DFT results

## rhombohedral BaTiO₃, Sb substitutional on Ba (SbBa), atoms exchanged with reservoirs of the pure elements
r2SCAN with HSE06 band edges results
remark: not checked against measurements
defect formation energy with EF halfway between the VBM and CBM: 4.43 eV
thermodynamically stable charge state at EF = E_VBM + Eg/2: 1 e

## C1 Mo2 (Pbcn, no. 60), dissolved Os, chemical potentials bounded by the elemental phases or spontaneous vacancy formation, competing compounds not considered
r²SCAN results
remark: not checked against measurements
activation energy for interstitial diffusion at equilibrium under Mo-rich conditions, referenced to the most stable site: 5.60 eV
activation energy for interstitial diffusion at equilibrium under C-rich conditions, referenced to the most stable site: 5.85 eV

## cell of 16 SrO formula units in the NaCl structure with 4 Mg substituting for Sr, single quasirandom supercell with P1 symmetry at zero stress, pseudocubic axes a, b, c from shortest to longest
LDA results
remark: not checked against measurements; includes local shifts around the defects
average polar displacement of Sr along a: 0.034 angstrom
average Sr polar off-centering along b: 0.063 angstrom
avg. Sr polar shift ∥ c: 0.033 angstrom
ionic polarisation using formal charges: 13.5 μC/cm²

## a-In–Ga–Zn–O with cation ratio In:Ga:Zn = 5:1:6, O atom (of a hydroxyl; neighbours Zn at 2.01 Å (which has 4 O), Zn at 2.08 Å (4 O), Zn at 2.14 Å (5 O); H at 0.974 Å; 0.97 Å from the defect) at interstitial H (charge +1; as a hydroxyl; nearest metals Zn at 2.5 Å, Zn at 2.5 Å, Zn at 2.5 Å, Zn at 2.6 Å and Zn at 2.8 Å)
r2SCAN with half a core hole results
remark: such values missed their lab check; a learned potential made the glass; includes a lasting rearrangement of the glass
O K-edge onset energy relative to that of the same atom in the defect-free cell: 2.35 eV
change in oxygen K-edge X-ray absorption centroid energy from that of the same atom without the defect: 1.40 eV

## bare (101̄0) surface of AlN, ordered monolayer of the phosphonic acid C11H23O3P (R-PO(OH)2 → RPO3H* + H*, R = undec-10-enyl, H* on a surface anion), areal density 3.24 nm⁻², 1-molecule supercell
rev-vdW-DF2 results
remark: protons moved, so the layer isn't quite the equation's product
number of gauche defects in the tails: 0 per cell
average number of bonds to the surface: 2 per molecule
mean d(O_mol–Al_surf): 1.75 angstrom

## Hf1 O4 Zr1 (Pc, no. 7), C-La pair (CO–LaHf), polar orthorhombic phase, Hf and Zr in alternate (001) planes, charge 0, spin 1/2, on the O site with 2 Hf and 2 Zr at a mean 2.19 Å, about C1 symmetry, nucleus: O with 2 Hf at 2.13 to 2.24 Å and 2 Zr at 2.17 to 2.41 Å, 2.55 Å from the atom with the most spin
HSE06 results
remark: this charge is never the stable one
oxygen-17 hyperfine interaction tensor eigenvalue closest to zero: -10.5 MHz
oxygen-17 hyperfine interaction tensor eigenvalue with the middle absolute value: -10.7 MHz
principal component of A(¹⁷O) with the largest absolute value: -31.3 MHz
core contribution to the ¹⁷O Fermi contact term: 5.30 MHz

## wurtzite GaN (P63mc), As on N's site next to interstitial N, net spin 1 μB at charge 0 and 0 μB at charge -1
HISS results
remark: the pair isn't bound at some charges; such values missed their lab check
photoluminescence linewidth at 0 K for recombination of a valence-band hole with the defect in charge state -1: 0.39 eV

## bilayer of ZrSSe (S-Zr-Se from the bottom) in AbC AcB stacking, stacking listed bottom to top, anions in uppercase
LDA results
remark: not checked against measurements
interlayer distance between facing atomic planes: 2.898 angstrom
electrostatic potential offset between vacuum plateaus (top minus bottom): -26.7 mV
ω_shear (rigid layers): 14.1 1/cm
rigid-layer breathing mode frequency: 36.1 1/cm